{"formula": "B2 RhAl", "sg": "Pm-3m", "xc": "MACE-MPA-0 (machine-learned potential)", "modulus of rigidity (Hill average) [GPa]": 103.8, "VRH Young's modulus [GPa]": 266.1, "elastic tensor component C11 [GPa]": 318.8, "elastic tensor component C12 [GPa]": 146.2, "elastic tensor component C44 [GPa]": 117.4, "polycrystalline Poisson's ratio ν (Hill average)": 0.282}
{"formula": "cubic MoRu3", "sg": "Pm-3m", "xc": "PET-OMat-S (machine-learned potential)", "modulus of rigidity (Hill average) [GPa]": 138.5, "VRH Young's modulus [GPa]": 357.3, "elastic tensor component C11 [GPa]": 394.3, "elastic tensor component C12 [GPa]": 227.2, "elastic tensor component C44 [GPa]": 194.4, "polycrystalline Poisson's ratio ν (Hill average)": 0.289}
{"formula": "rock-salt LaN", "sg": "Fm-3m", "xc": "PET-OMAD-S (machine-learned potential)", "modulus of rigidity (Hill average) [GPa]": 52.22, "VRH Young's modulus [GPa]": 142.3, "elastic tensor component C11 [GPa]": 243.7, "elastic tensor component C12 [GPa]": 136.3, "elastic tensor component C44 [GPa]": 51.26}
{"formula": "cubic TiSiO4", "sg": "F-43m", "xc": "MACE-MPA-0 (machine-learned potential)", "modulus of rigidity (Hill average) [GPa]": 26.74, "VRH Young's modulus [GPa]": 73.94, "elastic tensor component C11 [GPa]": 127.2, "elastic tensor component C12 [GPa]": 94.16, "elastic tensor component C44 [GPa]": 36.92, "polycrystalline Poisson's ratio ν (Hill average)": 0.383}
{"formula": "rhombohedral ordered Cd0.4Zn0.6Te", "sg": "R3m", "xc": "Stillinger-Weber (force field)", "modulus of rigidity (Hill average) [GPa]": 20.58, "VRH Young's modulus [GPa]": 54.21, "elastic tensor component C11 [GPa]": 84.47, "elastic tensor component C12 [GPa]": 37.89, "elastic tensor component C13 [GPa]": 31.60, "elastic tensor component C33 [GPa]": 74.81}
{"formula": "rhombohedral InP", "sg": "R-3m", "xc": "SevenNet-l3i5 (machine-learned potential)", "modulus of rigidity (Hill average) [GPa]": 18.05, "VRH Young's modulus [GPa]": 47.33, "elastic tensor component C11 [GPa]": 75.78, "elastic tensor component C12 [GPa]": 35.11, "elastic tensor component C13 [GPa]": 19.99, "elastic tensor component C33 [GPa]": 75.69, "lab value": "InP (F-43m): Young's modulus 86 GPa; InP (zincblende, F-43m): shear modulus 36.5 GPa (isotropic polycrystal average)"}
{"formula": "tetragonal CdHgSnSe4", "sg": "I-4", "xc": "PET-OMat-S (machine-learned potential)", "modulus of rigidity (Hill average) [GPa]": 12.74, "VRH Young's modulus [GPa]": 32.40, "elastic tensor component C11 [GPa]": 36.29, "elastic tensor component C12 [GPa]": 22.63, "elastic tensor component C13 [GPa]": 16.87, "elastic tensor component C33 [GPa]": 30.31}
{"formula": "trigonal CrVP2", "sg": "P-3m1", "xc": "PET-OMat-S (machine-learned potential)", "modulus of rigidity (Hill average) [GPa]": 129.1, "VRH Young's modulus [GPa]": 311.4, "elastic tensor component C11 [GPa]": 258.4, "elastic tensor component C12 [GPa]": 80.09, "elastic tensor component C13 [GPa]": 146.9, "elastic tensor component C33 [GPa]": 405.4}